DFT results

Within HSE06, an interstitial H atom adjacent to a C atom occupying an O lattice site in alpha-aluminium oxide in R3̄c, No. 167 (charge 0, spin 1/2, about C1 symmetry, nucleus: Al with 5 O at 1.84 to 2.03 Å, 1 C at 1.97 Å and 1 H at 2.11 Å, 1.97 Å from the atom with the most spin) is found to have a quadrupole coupling constant C_Q(²⁷Al) of -8.66 MHz, a nuclear quadrupole coupling asymmetry η of 0.23, a Voronoi atomic spin population ρ of 0.034 electrons, a PAW-sphere s spin population of the atom of 0.005 electrons, an atomic p spin population ρ_p (PAW sphere) of 0.012 electrons and a N_d↑ − N_d↓ in the atom's PAW sphere of 0.008 electrons.